Calculated properties

formula  space group  system  method  off-diagonal share of the phonon thermal conductivity at 300 K in an HSE06 BTE calculation with the mass of one atomic species changed [%]  four-phonon scattering fraction for heat-carrying phonons at 300 K (BTE, HSE06, one element's mass changed) [%]  50% heat accumulation mean free path Λ50 at 300 K from the Boltzmann transport equation (HSE06, mass substitution on one element) [nm]  a-axis lattice thermal conductivity at 300 K (BTE, HSE06, atomic mass of one element modified) [W m-1 K-1]  lattice thermal conductivity along the b axis at 300 K from the Boltzmann transport equation in HSE06 with the atomic mass of one element changed [W m-1 K-1]  c-axis lattice thermal conductivity κl at T = 300 K from Boltzmann transport with the HSE06 hybrid functional and a modified mass for one element [W m-1 K-1]
SrHgHfZrO6  Pc  temperature: 300, mass of: Hg, mass: 260.0  Boltzmann equation in the hybrid HSE06, with Hg's mass set to 260  23.70  8.7  5.2  2.07  1.75  2.06